monoclinic hafnium(IV) oxide, Vac_Hf center, charge +1, spin 1/2, about C1 symmetry, nucleus: Hf with 7 O at 2.03 to 2.19 Å, 2.18 Å from the atom with the most spin; PBEsol on HSE06 geometries (remark: a lower, rearranged state exists; the state is in doubt); atomic spin population (Voronoi partitioning) -0.009 electrons
diamond cubic elemental silicon, Au_Si–N_Si center, charge -1, spin 1/2, about Cs symmetry, nucleus: Si with 4 Si at 2.35 to 2.37 Å, 3.78 Å from the atom with the most spin, mean of 2 alike; PBEsol on HSE06 geometries; atomic spin population (Voronoi partitioning) 0.042 electrons
3C-SiC [F-43m], F on C's site, 3C polytype, charge +2, spin 1/2, about C3v symmetry, nucleus: F with 1 Si at 1.82 Å, part of the defect, 2.35 Å from the atom with the most spin; PBEsol on HSE06 geometries (remark: probably depends on the cell's size); atomic spin population (Voronoi partitioning) 0.041 electrons